Computed values

formula, space group, case, functional, remark, result
diamond cubic Si, -, "gold–nitrogen defect pair (Au(Si)–N(Si)), net spin 2 μB at charge 0 and 1 μB at charge -1", hybrid DFT (HSE06), the spin is unsure, transition level above valence band (0/-1) 0.74 eV; transition level below conduction band (0/-1) 0.40 eV
zincblende SiGe, -, "iridium replacing silicon (Ir(Si)), an ordered alloy, charge 0, spin 1/2, about C3v symmetry, nucleus: Si with 4 Ge at 2.40 Å, 7.93 Å from the atom with the most spin, mean of 3 alike", r²SCAN on HSE06 geometries, -, net spin on the atom (in its Voronoi cell) 0.009 electrons
N vacancy near the interface of SiO2 on Si3N4 (model 2), -, "2.2 Å into the amorphous Si3N4 from interface 2, at a site bonded to 3 Si, Fermi level at the VBM of amorphous Si3N4, against N2 molecules", HISS, one site in one model; not checked against measurements, formation energy (charge +1) 0.36 eV; formation energy (charge 0) 4.02 eV; formation energy (charge -1) 7.26 eV; formation energy (charge -2) 12.37 eV
alpha-NbO2, I41/a, "P on O's site, on the 16f site with 3 Nb neighbours at a mean 2.04 Å", hybrid DFT (HSE06), a charge may not be stable; not checked against measurements, zero phonon line (hole capture at charge -1) 1.15 eV; relaxation energy (hole capture at charge -1) 0.72 eV; mean phonon energy (hole capture at charge -1) 46 meV; classical barrier to nonradiative capture (hole capture at charge -1) 0.06 eV
wurtzite GaN, P63mc, "Sn on Ga's site next to a vacancy of Ga, charge 0, spin 1, about Cs symmetry, nucleus: N with 2 Ga at 1.88 Å and 1 Sn at 1.98 Å, 3.39 Å from the atom with the most spin", hybrid DFT (HSE06), -, net p spin on the atom (in its PAW sphere) 0.025 electrons
single Ag atom adsorbed on Nb(110), -, -, r²SCAN+rVV10, -, distance to the nearest Nb atom (at its lowest site) 2.77 Å; height above the clean surface's outermost atom (at its lowest site) 2.18 Å; Bader charge (at its lowest site) -0.44 e; magnitude of its Hirshfeld spin moment (at its lowest site) 0.00 μB
zincblende InP, -, "cadmium replacing indium (Cd(In)), charge -1, atom: P with 3 In at 2.53 Å and 1 Cd at 2.55 Å, 2.5 Å from the defect", r²SCAN ΔSCF, "such values missed their lab check, which had only other elements; one k-point can split like atoms by about 0.3 eV", core-level P 2p binding-energy shift (relative to the perfect crystal) -0.50 eV; initial-state part of the P 2p shift (relative to the perfect crystal) -0.52 eV; final-state (screening) part of the P 2p shift (relative to the perfect crystal) 0.02 eV
Co(CO)4* → Co(CO)3* + CO* on H-precovered (12.8 nm⁻²) Co/Si-terminated CoSi(100), -, 1.17 nm² cell, harmonic transition-state theory on optB88-vdW//rev-vdW-DF2, "the same calculation in rev-vdW-DF2 missed its lab check on clean surfaces' barriers; may be too fast, as any rise to the separated fragments isn't counted; further bonds break past the saddle", "log10 of the reaction probability per collision from the gas (300 °C, if the layer doesn't block it) 0.0"
Mo, "Im-3m, No. 229", "(100) cleavage through a layer of substitutional Mn on Mo sites, 2.52 Mn per nm² or 1 per 4 primitive cells of the plane, neutral cell, cut between atomic planes 1.58 Å apart", DFT (r2SCAN), r2SCAN probably overstates the clean faces' magnetism, rigid separation energy (at a rigid opening of 0.25 Å) 0.407 J/m²; rigid separation energy (at a rigid opening of 0.45 Å) 1.085 J/m²; rigid separation energy (at a rigid opening of 0.65 Å) 1.877 J/m²; rigid separation energy (at a rigid opening of 0.9 Å) 2.853 J/m²; rigid separation energy (at a rigid opening of 1.4 Å) 4.423 J/m²; rigid separation energy (at a rigid opening of 2.2 Å) 5.884 J/m²
reaction Ni(acac)* + H* → Ni* + Hacac* on Al-terminated Ni2Al3(10-11), -, "Hacac: acetylacetone (enol), acac: acetylacetonate", harmonic transition-state theory on r²SCAN+rVV10//rev-vdW-DF2, "the same calculation in rev-vdW-DF2 missed its lab check on barriers; the barrier may be far too high, as the path may not begin at the reactant's lowest pose; only an estimate, as no saddle converged", "log10 of the forward rate constant in s⁻¹ (200 °C, per site at unit coverages) -10.1; log10 of the forward rate constant in s⁻¹ (300 °C, per site at unit coverages) -6.0; log10 of the forward rate constant in s⁻¹ (400 °C, per site at unit coverages) -3.2; log10 of the backward rate constant in s⁻¹ (300 °C, per site at unit coverages) 3.9"
BN, F-43m, "O on N's site next to O on N's site, charge 0, Cs symmetry, atom: the defect's O with the shorter distance to its nearest B, with 3 B as neighbours", DFT (r2SCAN), -, "on-site force constant (stiffest axis, with all other atoms held) 42.5 eV/Å²; on-site force constant (middle axis, with all other atoms held) 36.7 eV/Å²; on-site force constant (softest axis, with all other atoms held) 13.0 eV/Å²"
"Si-H bond cleavage in SiH-H on the edge of a 10-atom silicon cage cluster, H-capped as on a (100) surface, by aqueous NH2O⁻", -, "3 further explicit waters, etchant at 1 mol/L, associative path", LC-ωPBE-D3(BJ)/SMD//B3LYP-D4, this method missed its lab check, "Gibbs energy of the reactant complex relative to the separated reactants (25 °C) 23.5 kJ/mol; Gibbs energy of the intermediate relative to the separated reactants (adduct, 25 °C) 13.5 kJ/mol; Gibbs energy of the second transition state relative to the separated reactants (Si-H breaks and H transfer, 25 °C) 67.7 kJ/mol; Gibbs energy of the product complex relative to the separated reactants (25 °C) -41.8 kJ/mol"
clean (0001) surface of cobalt, -, "Sn atom (bonded to 3 Co of the surface) of reacted SnCl4 (split into Sn (on Co) and 4 × Cl (on Co)), coverage 1.19 per nm²", PBEsol ΔSCF on r²SCAN+rVV10 geometries, "its lab check passed, but had no case like this; its calibration, in a metal, may not carry over; other products may be lower", "core-level Sn 3d5/2 binding energy (from the Fermi level, calibrated to one measured line) 484.75 eV"
2H-WSe2, P63/mmc, "Re on W's site, net spin 0 μB at charge +1 and 1 μB at charge 0", hybrid DFT (HSE06), such values missed their lab check, emission width at 0 K (hole capture at charge 0) 0.16 eV
amorphous In-Ga-Zn oxide (In:Ga:Zn = 2:1:3), -, "mean spectrum of 8 random O atoms, defect-free, quenched sample 1, 1 eV broadening, energy scale calibrated to ZnO's measured peak", r²SCAN with a full core hole, such values missed their lab check; a learned potential made the glass, onset of the O K-edge absorption (where the cross-section reaches 0.25 Mb) 532.02 eV; centroid of the O K-edge absorption (over 528 to 548 eV) 538.47 eV; peak energy of the O K-edge absorption (1st of 2 peaks) 534.2 eV; peak energy of the O K-edge absorption (2nd of 2 peaks) 538.7 eV
"Ge(111) capped by a monolayer of H, one on each topmost Ge", -, "etch step (*Ge)GeBr3 + Br(g) → *Ge• + GeBr4(g) (Br• breaking the last Ge-Ge back bond; once the site has reacted with 2 HBr), 1.25 nm² cell", RPBE//r²SCAN+rVV10, r2SCAN+rVV10 missed its lab check on barriers; a barrierless path may exist; its electronic state is in doubt; semilocal DFT tends to lower or remove radicals' barriers; without the halogen atom's spin-orbit coupling, transition-state energy (relative to the separated reactants) 0.28 eV
solution-phase [Ru(NH3)6(H2O)]⁴⁺ in H2O, -, "capped trigonal prismatic, singlet", ωB97M-V/SMD//B3LYP-D4 with no outer waters, -, HOMO energy -11.605 eV; LUMO energy (may be a diffuse state) -1.456 eV; continuum solvation energy -3187.0 kJ/mol; dipole moment (about the center of mass) 1.75 D
tetragonal SrTiO3, "I4/mcm, No. 140", "cobalt replacing titanium (Co(Ti)), charge +1, spin 1, about C1 symmetry, nucleus: O with 1 Co at 1.75 Å, 1 Ti at 2.27 Å and 4 Sr at 2.66 to 2.83 Å, 1.75 Å from the atom with the most spin", r²SCAN on HSE06 geometries, "a lower, rearranged state exists; some of the distortion may be the host's own", quadrupole coupling eQVzz/h of ¹⁷O -4.41 MHz; net spin on the atom (in its Voronoi cell) 0.339 electrons
clean NiAl(110) surface, -, "ordered monolayer of the phosphonic acid C10H6F17O3P (R-PO(OH)2 → RPO3H* + ½ H2, R = 1H,1H,2H,2H-perfluorodecyl)", rev-vdW-DF2, this kind of calculation missed its lab check, "packing density with the lowest energy per molecule (out of 2.47, 2.89 and 3.46) 2.89 molecules/nm²"
diffusion of the pair of substitutional Al and a vacancy on Ti sites in bulk C54 TiSi2, -, -, RPBE, not checked against measurements, migration barrier 3.77 eV
clean MgO(100) surface, -, "recoil ejection of Mg from the surface, kick 50° from the outward normal at a random open azimuth to the Mg atom, which has 5 Mg-O bonds to the surface and lies 0.04 Å below the highest atom, 1.41 nm² cell at 0 K", r²SCAN molecular dynamics, not checked against measurements; it probably has to squeeze past another atom, threshold recoil energy 17.7 eV; ratio of the threshold recoil energy to the frozen-atom removal energy 1.59
aqueous reaction HF + H12Si6 (SMILES [SiH2]1[SiH2][SiH2][SiH2][SiH2][SiH2]1) → SiH2F(SiH2SiH2SiH2SiH2SiH3), -, "undissociated molecules at 1 mol/L in pure water, no explicit solvent", ωB97M-V/SMD//B3LYP-D4, checked against only a few measurements; the continuum hydrates HF too weakly, Gibbs energy of reaction at 25 °C -72.6 kJ/mol; electronic energy of reaction -103.3 kJ/mol
an O vacancy with added H near the interface of amorphous HfO2 on amorphous SiO2, -, 2.0 Å into the amorphous HfO2 from interface 1, hybrid DFT (HSE06), one site in one model; the defect moves or rebonds away from this site; a lower structure may be missing; not checked against measurements, passivation reaction energy (negative if exothermic) exchanging atoms with H2 molecules (Fermi level at mid-gap of amorphous HfO2) 0.06 eV
ScAl, "Pm-3m, No. 221", "isolated 4.06 nm thick (110) slab, 17 atomic layers, 300 K, current along [1-10]", PBEsol on rescaled r²SCAN geometries, not checked against measurements, ballistic conductance per width (Fermi level shifted by -0.2 eV) 19.2 G₀/nm; ballistic conductance per width (Fermi level shifted by -0.1 eV) 18.4 G₀/nm; ballistic conductance per width (Fermi level shifted by +0.1 eV) 18.5 G₀/nm; ballistic conductance per width (Fermi level shifted by +0.2 eV) 20.5 G₀/nm
hydroxylated α-Al2O3(0001) surface bearing 15.3 bridging OH per nm², -, "reaction O-SiH(NMe2)2* + H2O → O-SiH(NMe2)(OH)* + HNMe2 (co-reactant's ligand exchange; following O-H* + SiH(NMe2)3 → O-SiH(NMe2)2* + HNMe2; the grafted Si is bonded to one O of the surface), 1.37 nm² cell", HSE06-D3(BJ)//r²SCAN+rVV10, not checked against measurements, "adsorption energy before reaction (negative if bound) -0.66 eV; reaction energy (from the separated reactants to the separated products) -0.64 eV; reaction energy (from the separated reactants to the adsorbed products, before desorption) -1.31 eV; desorption energy of the gaseous product 0.67 eV"
gas-phase reaction Hf(CH3O)(MeCp)2(CH3) + Si(O)(OSiH3)2 → Hf(OSi(OCH3)(OSiH3)2)(MeCp)2(CH3), -, "second reactant: a molecular model of a silanone, which is an Si=O; surface modeled: silica", collision theory for hard spheres 5 Å across, "not checked against measurements; no saddle was found, and the real rate may be far lower", "log10 of an upper bound on the rate constant in cm³ molecule⁻¹ s⁻¹ (100 °C, high-pressure limit) -9.7; log10 of an upper bound on the rate constant in cm³ molecule⁻¹ s⁻¹ (200 °C, high-pressure limit) -9.6; log10 of an upper bound on the rate constant in cm³ molecule⁻¹ s⁻¹ (300 °C, high-pressure limit) -9.6; log10 of an upper bound on the rate constant in cm³ molecule⁻¹ s⁻¹ (400 °C, high-pressure limit) -9.5"
InGaZnO4, P2/m, "Si on Ga's site next to a vacancy of In, with its cations ordered, on the In site with 6 O neighbours at a mean 2.19 Å, net spin 1 μB at charge +1 and 2 μB at charge 0, in a metastable form at charge +1 and 0", HISS + one-dimensional multiphonon theory with HSE06 coupling, "the same atoms are lower as another defect; may be a broken-symmetry spin state; one charge is never the lowest (negative U); from an extrapolated curve; such values missed their lab check badly, and real capture can be far faster", direct multiphonon capture cross-section at 300 K (hole capture at charge 0) 7e-16 cm²
MoOCl4* on Mo3Si(110) (Si-terminated) with 7.4 Cl per nm² pre-adsorbed, -, 1.35 nm² cell, RPBE//rev-vdW-DF2, "the same calculation in rev-vdW-DF2 missed its lab check on clean surfaces; the layer rearranges into a higher form than its reference, and a lower one may exist; it binds differently on the clean surface", change in adsorption energy from the clean surface (positive if weaker) 2.12 eV
orthorhombic (Pca2_1) Hf0.5Zr0.5O2(001) ferroelectric capacitor with Ag(111) electrodes at zero bias, -, "8 cation planes thick, ordered alloy, fcc Ag strained to fit the film, abrupt single-domain model, polarization counted from cubic fluorite", LDA on r²SCAN+rVV10 geometries, the same calculation in r2SCAN+rVV10 missed its lab check; includes any change in the interface's bonding, change in the electron barrier on polarization switching (pointing away from the electrode minus toward it) -0.48 eV
reaction Ir(MeCp)(cod)* → Ir(cod)* + (MeCp)* on Ir(111) precovered with 3.7 NH per nm², -, "1.61 nm² cell, cod: 1,5-cyclooctadiene", RPBE//rev-vdW-DF2, "the layer has a lower arrangement that the search missed; the barrier may be too high, as the path starts above the reactants' lowest state; the search may have missed a lower arrangement of the layer; the saddle is mainly another motion than the bond's breaking", energy of the transition state relative to the gas-phase reactant 2.26 eV
hydroxylated m-HfO2(-111) with terminal and bridging OH coverages of 2.3 and 2.3 nm⁻², -, "O atom (bonded to H and C, and to Hf of the surface; donating an H bond to O) of intact adsorbed tBuOH, coverage 0.76 per nm²", r²SCAN ΔSCF on r²SCAN+rVV10 geometries, not checked against measurements, core-level O 1s binding-energy shift (relative to O bonded to H and C in gaseous tBuOH) -0.81 eV; initial-state part of the O 1s shift (relative to O bonded to H and C in gaseous tBuOH) 1.00 eV; final-state (screening) part of the O 1s shift (relative to O bonded to H and C in gaseous tBuOH) -1.81 eV
F substituting for N near the Si3N4/GaN interfaces on both polar faces, -, "6.1 Å into the GaN from interface 1, the Ga face, (0001), of GaN against Si3N4", TASK, one site in one model; a metastable level in HSE06; the same calculation in HSE06 missed its lab check, transition level above valence band of GaN (+2/+1) 2.69 eV; transition level above valence band of GaN (+1/0) 1.95 eV